Compound & Theory & Remark & Result \\
\hline
CH2CHCH2* + O* → CH2CHCH* + OH* on Rh(211) & harmonic transition-state theory on optB88-vdW//rev-vdW-DF2 & the same calculation in rev-vdW-DF2 missed its lab check on barriers & log10 k_fwd (s⁻¹ per site, unit coverages) at 200 °C -4.3; log10 k_fwd (s⁻¹ per site, unit coverages) at 300 °C -1.4; log10 k_fwd (s⁻¹ per site, unit coverages) at 400 °C 0.6; log10 of the reverse rate coefficient in s⁻¹ per surface site at 300 °C, for unit coverages of the reacting species 0.8 \\
*CHNCH → *HCN + *CH on the Si-terminated (111) facet of CoSi2 & harmonic transition-state theory on r2SCAN+rVV10//rev-vdW-DF2 & the same calculation in rev-vdW-DF2 missed its lab check on barriers & log10(k1/s⁻¹), forward step, T = 200 °C 2.0; log10(k1/s⁻¹), forward step, T = 300 °C 3.9; log10(k1/s⁻¹), forward step, T = 400 °C 5.2; log10 of the reverse rate coefficient in s⁻¹ per surface site at 300 °C, for unit coverages of the reacting species 5.2 \\
reaction Ru(C2H5)Cp(CO)2* + O* → Ru(CH3CH)Cp(CO)2* + OH* on Ru(10-11) & harmonic transition-state theory on rev-vdW-DF2 & this method missed its lab check on barriers & log10 k_fwd (s⁻¹ per site, unit coverages) at 200 °C -1.8; log10 k_fwd (s⁻¹ per site, unit coverages) at 300 °C 0.7; log10 k_fwd (s⁻¹ per site, unit coverages) at 400 °C 2.5; log10 of the reverse rate coefficient in s⁻¹ per surface site at 300 °C, for unit coverages of the reacting species -7.7 \\
elementary step SiF2I* → SiF2* + I* on the Si-terminated (011) surface of IrSi (axes b < a < c) & harmonic transition-state theory on RPBE//rev-vdW-DF2 & - & log10(k1/s⁻¹), forward step, T = 200 °C 11.5; log10(k1/s⁻¹), forward step, T = 300 °C 11.6; log10(k1/s⁻¹), forward step, T = 400 °C 11.7; log10 of the reverse rate coefficient in s⁻¹ per surface site at 300 °C, for unit coverages of the reacting species 6.2 \\